First-principles data

r2SCAN+rVV10 run on tetragonal (P42/nmc) ZrO2 with uncompensated O vacancies on 3.12% of the O sites, lattice-matched to the (111) plane of the polar phase at 0% biaxial strain, in its own lowest-energy orientation, Zr32O62 supercell finished: mean Bader charge of Zr = 2.62 e, mean Bader charge of O = -1.35 e
DD-r2SCAN run on BN (F-43m), Fe on B's site, in its lowest form at each charge (remark: not checked against measurements) finished: transition level above valence band (+1/0) = 1.45 eV, pressure coefficient of the transition level's height above the valence band (+1/0) = 17 meV/GPa, pressure coefficient of the transition level's depth below the conduction band (+1/0) = -14 meV/GPa
DD-r2SCAN run on monoclinic Ga2O3, H interstitial defect complexed with C substituting for O (H_i–C_O), charge-state-specific ground-state geometry (remark: not checked against measurements) finished: lowest principal value of the elastic dipole (positive if it expands the crystal) (charge +3, Fermi level at the valence band top) = -0.1 eV, middle principal value of the elastic dipole (positive if it expands the crystal) (charge +3, Fermi level at the valence band top) = 12.5 eV, highest principal value of the elastic dipole (positive if it expands the crystal) (charge +3, Fermi level at the valence band top) = 23.1 eV
r2SCAN ΔSCF on r2SCAN+rVV10 geometries run on clean Ge(100)-p(2×2) with buckled dimers, surface Ge atom (bonded to 3 Ge, and to Cl of the adsorbate; 0.5 Å below the adsorbate-free surface's top heavy atom) beside reacted HCl (split into Cl (on Ge) and H (on Ge)), surface coverage 0.78 nm⁻² (remark: a 3p hole stands in for the 3d one; other products may be lower) finished: core-level Ge 3d5/2 binding energy (from the vacuum level of the adsorbate-free surface, calibrated to one measured line) = 34.24 eV, core-level Ge 3d5/2 binding-energy shift (relative to the substrate's own line) = 0.44 eV, initial-state part of the Ge 3d5/2 shift (relative to the substrate's own line) = 0.25 eV, final-state (screening) part of the Ge 3d5/2 shift (relative to the substrate's own line) = 0.19 eV